Simulation summary

DFT-PBEsol predicts that VPt12Pd3 in P4/mmm has a lattice constant a of 3.887 Å and a lattice constant c of 15.61 Å.